Simulation summary

DFT-PBE run on NbO4Ti (I-4m2) finished: ΔEf = -2.8 eV atom⁻¹
DFT-PBEsol run on CaS3Sn (P4mm) finished: ΔEf = -0.9 eV atom⁻¹
DFT (LDA) run on PtCuAl (F-43m) finished: ΔEf = -0.4 eV atom⁻¹
DFT-PBE run on MnRb5Si2 (P63/mmc) finished: ΔEf = 0.3 eV atom⁻¹
DFT-PBE run on Cu2Nb (P6422) finished: ΔEf = 0.2 eV atom⁻¹
r2SCAN+D3(BJ) run on ordered Sn0.5Ge0.5 (P63mc) (remark: doubtful: it includes the strain energy of another functional's geometry) finished: ΔEf = 0.0 eV atom⁻¹
DFT (LDA) run on PtPdGeSi (Pm) finished: ΔEf = -0.6 eV atom⁻¹
PBE+D3(BJ) run on CrVS4 (P2/m) finished: ΔEf = -0.8 eV atom⁻¹
SevenNet-0 (machine-learned potential) run on ordered ZnSe0.75Te0.25 (P3m1) finished: ΔEf = -0.6 eV atom⁻¹
PET-OMAD-S (machine-learned potential) run on CsI6NaPb2 (P4/mmm) finished: ΔEf = -1.0 eV atom⁻¹
MACE-MPA-0 (machine-learned potential) run on KScTi2O6 (Amm2) finished: ΔEf = -3.0 eV atom⁻¹
DFT-PBEsol run on BNS2Zr4 (P-3m1) finished: ΔEf = -1.6 eV atom⁻¹